{"compound": "tetragonal ScSbGe2Te2", "space_group": "P4mm", "system": "biaxially strained by +1% in the (001) plane", "method": "PET-MAD-S 1.6 (machine-learned potential)", "E_strained − E_unstrained [meV/atom]": 0.967, "⟨σ∥⟩ (tension positive) [GPa]": 0.620}
{"compound": "monoclinic Pb2SnTiO6", "space_group": "P21/c", "system": "biaxially strained by +1.5% in the (001) plane", "method": "PBEsol", "E_strained − E_unstrained [meV/atom]": 5.307, "⟨σ∥⟩ (tension positive) [GPa]": 4.360}
{"compound": "WS2", "system": "sheet, biaxially strained in plane by +1.5%", "method": "GFN1-xTB (tight binding)", "E_strained − E_unstrained [meV/atom]": 5.667, "average in-plane stress (tensile positive) [N/m]": 1.978}
{"compound": "2H-WSe2", "space_group": "P63/mmc", "system": "-3% biaxial strain in the (0001) plane", "method": "PBE+D3(BJ)", "E_strained − E_unstrained [meV/atom]": 28.15, "⟨σ∥⟩ (tension positive) [GPa]": -7.905}
{"compound": "wurtzite AlN", "space_group": "P63mc", "system": "biaxially strained by -2% in the (0001) plane", "method": "MEAM (force field)", "E_strained − E_unstrained [meV/atom]": 9.852, "⟨σ∥⟩ (tension positive) [GPa]": -7.780}
{"compound": "trigonal ordered In0.5Al0.5N", "space_group": "P3m1", "system": "ε_[0001] = +2%, uniaxial", "method": "PET-MAD-S 1.6 (machine-learned potential)", "E_strained − E_unstrained [meV/atom]": 4.884, "longitudinal stress in uniaxial tension (+) or compression (−) [GPa]": 6.148}
{"compound": "pyrochlore Y2Mn2O7", "system": "+2% biaxial (110) strain at constant perpendicular cell length", "method": "SevenNet-0 (machine-learned potential)", "E_strained − E_unstrained [meV/atom]": 11.29, "⟨σ∥⟩ (tension positive) [GPa]": 7.477}
{"compound": "Al5P4As", "space_group": "Imm2", "system": "-2% uniaxial strain along [100]", "method": "GFN1-xTB (tight binding)", "E_strained − E_unstrained [meV/atom]": 2.743, "longitudinal stress in uniaxial tension (+) or compression (−) [GPa]": -2.082}
{"compound": "CaF2-type CoSi2", "system": "uniaxial [111] strain of +3%, laterally clamped", "method": "PET-OMat-S (machine-learned potential)", "E_strained − E_unstrained [meV/atom]": 8.045, "longitudinal stress in uniaxial tension (+) or compression (−) [GPa]": 6.248}
{"compound": "orthorhombic PtNiGe2", "space_group": "Pmc21", "system": "biaxially strained by -0.8% in the (001) plane", "method": "PET-OMat-S (machine-learned potential)", "E_strained − E_unstrained [meV/atom]": 0.763, "⟨σ∥⟩ (tension positive) [GPa]": -1.012}
{"compound": "orthorhombic BeZnO2", "space_group": "Pmn21", "system": "-3% biaxial (001) strain at constant perpendicular cell length", "method": "optB88-vdW", "E_strained − E_unstrained [meV/atom]": 15.98, "⟨σ∥⟩ (tension positive) [GPa]": -11.29}
{"compound": "cubic ordered Cd0.5Zn0.5Ga2O4", "space_group": "F-43m", "system": "biaxially strained by -3.6% in the (110) plane", "method": "GFN1-xTB (tight binding)", "E_strained − E_unstrained [meV/atom]": 13.93, "⟨σ∥⟩ (tension positive) [GPa]": -5.287}